Simulation summary

HfSr$_2$S$_4$ (space group No. 55), substitutional F on the S site (next to 2 Hf), 1 in every 16 substituted by DFT-r2SCAN (remark: doubtful) => net spin magnetization integrated over the cell 0.333 μ_B, largest local magnetic moment (spin contribution) 0.047 μ_B
α-calcium difluoride, substitutional W on the Ca site, 1 in every 8 substituted by DFT (LDA) => net spin magnetization integrated over the cell 4.001 μ_B, largest local magnetic moment (spin contribution) 2.982 μ_B
InZn$_3$AgS$_5$ (space group No. 1), substitutional Bi on the S site (site 2 of 10), 1 in every 20 substituted by DFT (LDA) => net spin magnetization integrated over the cell 0.981 μ_B, largest local magnetic moment (spin contribution) 0.448 μ_B
CaSrNI (space group No. 160), substitutional Bi on the Ca site, 1 in every 7 substituted by r²SCAN+D3(BJ) => net spin magnetization integrated over the cell 1 μ_B, largest local magnetic moment (spin contribution) 0.111 μ_B
caesium auride oxide (space group No. 194), substitutional N on the O site, 1 in every 6 substituted by DFT-PBEsol => net spin magnetization integrated over the cell 0.998 μ_B, largest local magnetic moment (spin contribution) 0.624 μ_B
Rb2NaTlF6 (space group Fm-3m), Pb substituting for Tl, 1 in 4 by DFT (LDA) => net spin magnetization integrated over the cell 0.988 μ_B, largest local magnetic moment (spin contribution) 0.275 μ_B
LiNbO3-type magnesium metatitanate (space group No. 161), substitutional Cd on the Ti site, 1 in every 8 substituted by optPBE-vdW => net spin magnetization integrated over the cell 1.999 μ_B, largest local magnetic moment (spin contribution) 0.257 μ_B
TiCrAgS$_4$ (space group No. 10), neutral antisite Cr on the Ti sublattice, 28 atoms per supercell by r²SCAN+rVV10 => net spin magnetization integrated over the cell 14.05 μ_B, largest local magnetic moment (spin contribution) 2.791 μ_B
NbAlSrO$_5$ (space group No. 15), substitutional Sn on the Nb site, 1 in every 4 substituted by DFT-PBEsol => net spin magnetization integrated over the cell 0.999 μ_B, largest local magnetic moment (spin contribution) 0.098 μ_B
Pb$_2$SeTe (space group No. 129), neutral Te vacancy, 32 atoms per supercell by DFT-r2SCAN => net spin magnetization integrated over the cell 0.000 μ_B, largest local magnetic moment (spin contribution) 0.000 μ_B
Rb<sub>2</sub>LiAsO<sub>4</sub> (space group P2<sub>1</sub>), Ba atom occupying a Rb lattice site (7-fold site), 1 in 8 by r²SCAN+D4 => net spin magnetization integrated over the cell 1 μ_B, largest local magnetic moment (spin contribution) 0.238 μ_B
barium titanium oxide (space group No. 20), substitutional Ru on the Ti site (site 1 of 2), 1 in every 6 substituted by MVS => net spin magnetization integrated over the cell 2.001 μ_B, largest local magnetic moment (spin contribution) 1.466 μ_B
Ni3TeO6-type WFeMn$_2$O$_6$, neutral antisite Mn on the W sublattice, 40 atoms per supercell by DFT-HSE06 => net spin magnetization integrated over the cell 21 μ_B, largest local magnetic moment (spin contribution) 4.352 μ_B
chalcopyrite copper gallium disulfide (space group No. 122), substitutional Te on the Cu site, 1 in every 8 substituted by DFT-PBEsol => net spin magnetization integrated over the cell 1 μ_B, largest local magnetic moment (spin contribution) 0.179 μ_B
FeSr$_4$SbO$_8$ (space group No. 65), substitutional As on the O site (next to 1 Fe), 1 in every 16 substituted by DFT-PBEsol (remark: not the ground state) => net spin magnetization integrated over the cell 9 μ_B, largest local magnetic moment (spin contribution) 3.744 μ_B
Cd$_3$MgSe$_2$Te$_2$ (space group No. 35), substitutional Sb on the Cd site (site 1 of 2), 1 in every 12 substituted by DFT-PBEsol => net spin magnetization integrated over the cell 0.926 μ_B, largest local magnetic moment (spin contribution) 0.267 μ_B